At the r2SCAN+rVV10 level, pyrite-type PdAs₂(100) on a monoclinic ZrTe₃(001) substrate shows a separation work of 0.53 J m⁻², a d_min (film–substrate) of 2.73 Å and a contact potential difference Φ(PdAs₂) − Φ(ZrTe₃) of 0.36 eV.